Simulation summary

Formula & Symmetry & Method & Result \\
\hline
K2 Ni2 Pu1 S4 & C2/m & r²SCAN & Fermi-level DOS projected onto Ni 3d orbitals (per eV per Ni atom) 0.70; Fermi-level DOS projected onto Pu 6d orbitals (per eV per Pu atom) 0.13; Fermi-level DOS projected onto Pu 5f orbitals (per eV per Pu atom) 2.01; Fermi-level DOS projected onto S 3p orbitals (per eV per S atom) 0.096 \\
Bi1 Mn1 Pd14 & P4/mmm & r²SCAN & Fermi-level DOS projected onto Mn 3d orbitals (per eV per Mn atom) 0.11; Fermi-level DOS projected onto Pd 4d orbitals (per eV per Pd atom) 1.05; Fermi-level DOS projected onto Bi 6s orbitals (per eV per Bi atom) 0.11; Fermi-level DOS projected onto Bi 6p orbitals (per eV per Bi atom) 0.33 \\
Nd2Ni2Al & Immm & r²SCAN & Fermi-level DOS projected onto Nd 5d orbitals (per eV per Nd atom) 0.73; Fermi-level DOS projected onto Ni 3d orbitals (per eV per Ni atom) 0.49; Fermi-level DOS projected onto Al 3p orbitals (per eV per Al atom) 0.63 \\
Co3 Zr5 & P6₃/mcm & r²SCAN & Fermi-level DOS projected onto Zr 4d orbitals (per eV per Zr atom) 0.78; Fermi-level DOS projected onto Co 3d orbitals (per eV per Co atom) 0.43 \\